Simulation summary

| Crystal | Symmetry | System | Method | Remark | Result |
|---|---|---|---|---|---|
| fluorinated monoclinic HfO2(-111), with 18.3 F per nm² | - | surface Hf atom (bonded to 3 O and 4 F, and to I of the adsorbate; 1.9 Å below the adsorbate-free surface's top heavy atom) beside reacted HfI4 (split into HfI3 (on F) and I (on Hf)), coverage 0.76 per nm² | r²SCAN+rVV10 | the surface is metastable, as it has a lower form; other products may be lower | minimum bond distance r$_{min}$(Hf–O) 1.97 Å; max. Hf-O bond distance 2.33 Å; minimum bond distance r$_{min}$(Hf–F) 2.07 Å; max. Hf-F bond distance 2.56 Å; interatomic distance of the Hf-I bond (substrate to adsorbate) 2.76 Å |
| dried a-SiO$_2$ with strained, exposed Si atoms and 1.4 free OH groups per nm² | - | Cl atom (bonded to Zr; one of 4 alike) of intact adsorbed ZrCl4, coverage 0.69 per nm² | r²SCAN ΔSCF on r²SCAN+rVV10 geometries | its lab check passed, but had no case like this; one small patch, and a learned potential made the glass; the surface is metastable, as it has a lower form; at best metastable, as a reacted form is lower | Cl 2p3/2 XPS binding energy referred to the vacuum level of the surface before adsorption and calibrated to a single measured peak 204.69 eV |
| ZnGaInO$_4$ | P2/m, No. 10 | vacancy–Si defect pair (VO–SiGa), with its cations ordered, on the O site with 2 Ga + 2 Zn neighbours at a mean 1.99 Å, net spin 1 μB at charge +2 and 0 μB at charge +1, in a metastable form at charge +2 | HSE06 | one charge is never the lowest (negative U); the pair isn't bound at some charges; from an extrapolated curve; such barriers missed their lab check, and real ones can be far lower | classical electron capture barrier at charge +2 from the configuration coordinate diagram 0.01 eV |
| a free-standing (101) film of 6 cation layers cut from polar orthorhombic (Pca21) Hf0.5Zr0.5O2 | - | polar axis c, Hf and Zr in alternate planes, with 3 H2O taken up on each face and 1 × (H⁺ taken off on the positive face and H⁺ added on the negative face) per 37 Å² cell | one-shot HSE06 on r²SCAN+rVV10 orbitals and geometries | this method missed its lab check; sensitive to the arrangement of H; the k-mesh can miss a band edge | ionisation potential from the bulk valence band maximum at the positively polarised face 7.55 eV; bulk-referenced ionization potential of the negatively polarized surface 6.29 eV |
| the reaction cyclo[C(CH2)CCCHCH]* → CH2C(C)CHCHC* on Sc/Si-terminated ScSi(010) (axes c < a < b) | - | - | RPBE//rev-vdW-DF2 | not checked against measurements | reaction energy relative to isolated adsorbed species, without coadsorbate interactions 0.55 eV |
| substitutional Al at a Si dangling-bond site back-bonded to three N atoms near the SiO$_2$/Si$_3$N$_4$ interface | - | 2.0 Å into the amorphous Si3N4 from interface 1 | HSE06 | one site in one model; a metastable level; the glass itself may hold the carrier; includes a wider rearrangement of the stack; this method missed its lab check | (+2/+1) charge transition level above the VBM of amorphous Si$_3$N$_4$ 0.99 eV; (+1/0) charge transition level above the VBM of amorphous Si$_3$N$_4$ 0.28 eV |
| a-InGaZnO (In:Ga:Zn = 2:1:1) | - | O atom (bonded to 1 In, 1 Ga and 1 Zn; 3.13 Å from the defect) at an O vacancy holding one H (charge -1; as H on metal; the missing O was bonded to 3 In and 1 Zn; nearest metals Ga at 1.6 Å, In at 1.7 Å, In at 2.4 Å, Zn at 3.0 Å and In at 3.6 Å) | r2SCAN | not checked against measurements; a learned potential made the glass; metals trap two of the electrons, and in HSE06 such forms are almost never as stable as charge +1; without the cell's charged background, about 0.2 eV higher per unit of positive charge; with the core hole its sign may differ | O 1s binding energy shift without final-state effects, relative to the O average in the defect-free film -0.36 eV; change in the atom's initial-state O 1s binding energy on introducing the defect 0.01 eV |
| β-Si$_3$N$_4$(0001) surface with 6.0 NH$_2$/nm² and 6.0 NH/nm² | - | reaction N-SiH2(NEt2)* + NH3 → N-SiH2(NH2)* + HNEt2 (co-reactant's ligand exchange; following N-H* + SiH2(NEt2)2 → N-SiH2(NEt2)* + HNEt2; the grafted Si is bonded to one NH of the surface), 1.50 nm² cell | r²SCAN+rVV10 | this method missed its lab check on barriers | energy barrier measured from the adsorbed state 1.42 eV; E$_{TS}$ − E(separated reactants) 1.11 eV; backward barrier from the adsorbed products 1.32 eV; overall energy barrier including desorption (largest rise from any state to a later one) 1.42 eV |
| fcc Au Σ9 (221)[1$\bar{1}$0] symmetrical tilt grain boundary with Bi impurity | - | one solute atom per 0.77 nm² | RPBE | only its sign in r2SCAN was checked against measurements | Rice-Wang ΔW$_{sep}$ per solute, most favorable free-surface site on either side of the fracture (< 0 embrittling) -0.69 eV |
| Si(001)-2×1 with H background coverage around the reaction site and one P surface atom at the nearest like site not bonded to that site | - | reaction SiHCl3(g) → SiHCl2* + Cl* (dissociative adsorption) at the two atoms of one dimer (bare Si and bare Si), no H on P, 2.36 nm² cell | RPBE//r²SCAN+rVV10 | r2SCAN+rVV10 missed its lab check on barriers | energy barrier measured from the adsorbed state 0.29 eV; E$_{TS}$ − E(separated reactants) 0.40 eV; reverse activation barrier E$_a$(rev) 1.95 eV; energetic span δE, max(E$_j$ − E$_i$) with state j after state i 0.40 eV |
| Si(100)-(2×1), with one H on each dimer atom | - | band of the antisymmetric Mo-Cl stretch of Cl bonded to Mo (the higher in wavenumber of 2 such; one mode per cell) at the reacting site after the step Si-H* + MoCl5 → Si-MoCl4* + HCl, 1.2 nm² cell | PBEsol | the product may have lower forms | ν̃_harm 436 1/cm |
| noncentrosymmetric orthorhombic Pca2₁ polymorph of Hf$_{0.5}$Zr$_{0.5}$O$_2$ | - | (111) film at +1% biaxial strain, one quasi-random Hf16Zr16O64 cell, uniform polarization reversal through the tetragonal structure | r²SCAN+rVV10 | not checked against measurements | switching barrier E$_b$ 57.6 meV per formula unit; spontaneous polarization P$_s$ (half the switched charge along c) 51.3 μC/cm²; P$_s$ along the film normal 29.6 μC/cm² |
| hydroxylated alpha-phase Al$_2$O$_3$ (0001) with 15.3 × 10¹⁴ bridging OH groups per cm² | - | Zr atom (bonded to 4 Cl, and to 3 O of the surface) of intact adsorbed ZrCl4, coverage 0.73 per nm² | r²SCAN+rVV10 | - | minimum bond distance r$_{min}$(Zr–Cl) 2.45 Å; max. Zr-Cl bond distance 2.55 Å; smallest r(Zr–O) to a substrate atom 2.23 Å; longest Zr–O bond length to the surface 2.36 Å; Δz above the uppermost heavy atom of the adsorbate-free surface 1.7 Å |
| the gas-phase reaction MoOF4 + SiH3NHSiH3 → MoO(N(SiH3)2)F3 + HF | - | second reactant: a molecular model of an imide bridge; surface modeled: silicon nitride | PBE0-D3(BJ)//ωB97X-D3(BJ) (ωB97X-V for some structures) | not checked against measurements | H(TS) − H(separated reactants) at 298 K on the singlet (S = 0) surface 37.3 kJ mol⁻¹ |
| a-InGaZnO (In:Ga:Zn = 1:3:2) | - | O atom (bonded to 1 In, 1 Ga and 1 Zn; 3.66 Å from the defect) at an O vacancy holding one H (charge -1; as H on metal; the missing O was bonded to 1 In and 2 Ga; nearest metals Ga at 1.8 Å, Ga at 2.0 Å, Ga at 2.8 Å, In at 3.0 Å and Zn at 3.3 Å) | HSE06 on r²SCAN geometries | such values missed their lab check; a learned potential made the glass; metals trap two of the electrons, and in HSE06 such forms are almost never as stable as charge +1; includes a lasting rearrangement of the glass | oxygen-17 quadrupolar coupling C_Q 5.23 MHz |
| rutile TiO2 with 1 Er for Ti and 1 interstitial H in 8 formula units | - | lowest arrangement found, stress-free, space group P1, the ideal rutile cell's axes a ≤ b, single domain at 0 K and fixed strain | LDA | the same calculation in r2SCAN+rVV10 missed its lab check; undoped rutile TiO2 comes out much too soft | mean static relative permittivity 69.8; static dielectric constant along a 62.1; b-axis static k value 69.1; c-axis static κ 78.2 |
| Mo(110) with one threefold-site O atom per two top-layer Mo atoms (2×1 periodicity) | - | surface O atom (bonded to 3 Mo, and to B of the adsorbate; 0.1 Å above the adsorbate-free surface's top heavy atom) beside intact adsorbed BF3, coverage 0.89 per nm² | PBEsol ΔSCF on r²SCAN+rVV10 geometries | its lab check passed, but had no case like this | O 1s XPS peak position on a Fermi-referenced binding-energy scale calibrated with one measured line 531.41 eV |
| scandium-doped tetragonal Hf$_{0.5}$Zr$_{0.5}$O$_2$ (space group P42/nmc) with Sc on 6.25% of its cation sites and compensating vacancies on 1.56% of its O sites | - | clamped to the polar phase's (111) plane at -3% biaxial strain, in its own lowest orientation, one quasi-random Hf15Zr15Sc2O63 cell | r²SCAN+rVV10 | the tetragonal cell is distorted, and is tetragonal only on average | average volume per cation 34.03 Å3; σ$_{in}$-plane, mean (+ tensile, − compressive) 0.1 GPa |
| a-InGaZnO (In:Ga:Zn = 3:1:2) | - | In atom (bonded to 5 O; 3.95 Å from the defect) at an O vacancy (charge +2; the missing O was bonded to 3 In and 1 Zn; nearest metals Zn at 1.9 Å, In at 2.3 Å, In at 2.4 Å, In at 2.6 Å and In at 3.4 Å) | HSE06 on r²SCAN geometries | such values missed their lab check, which had only other elements; a learned potential made the glass; includes a lasting rearrangement of the glass | C_Q(¹¹⁵In) -212 MHz |
| rock-salt NbC | Fm-3m | - | RPBE | not checked against measurements | square of the Drude plasma energy, (ħω_p)² 54.2 eV² |
| aqueous equilibrium [Ce(H2O)9]⁴⁺ + Cl⁻ ⇌ [CeCl(H2O)7]³⁺ + 2 H2O | - | - | LC-ωPBE-D3(BJ)/SMD//B3LYP-D4 with no outer waters | the same calculation in ωB97M-V/SMD missed its lab check; the method's mean absolute error on like measurements is 8.8 log units | lg K for complex formation at 25 °C 12.0 |
| WSe$_2$ multilayer made of 4 monolayers ordered AbA, BaB, AcA, CaC from bottom to top | - | sites lettered from the bottom, anions in capitals | r²SCAN+rVV10 | not checked against measurements | areal binding energy per interlayer interface 22.25 meV/Å²; electrostatic potential difference (vacuum above minus vacuum below) -49.3 mV; out-of-plane 2D polarisation (positive upwards) -0.437 pC/m |
| wurtzite BeO with Zn on 33.3% of the cation sites | - | stress-free, one quasi-random Be32Zn16O48 cell | r²SCAN+rVV10 | - | ρ 4.396 g cm⁻³; effective frequency of polar phonons polarized perpendicular to c 567 1/cm; effective polar phonon frequency parallel to c 543 1/cm |
| the reaction C2H2* → 2 CH* on Al/Sc-terminated Al3Sc(111) | - | - | harmonic transition-state theory on RPBE//rev-vdW-DF2 | - | log10(k$_1$/s⁻¹), forward step, T = 200 °C 1.3; log10(k$_1$/s⁻¹), forward step, T = 300 °C 3.3; log10(k$_1$/s⁻¹), forward step, T = 400 °C 4.8; log10 of the reverse rate constant in s⁻¹ at 300 °C, per site at unit coverages 7.9; log10 of the reactive uptake coefficient per gas-surface collision at T = 300 °C 0.0 |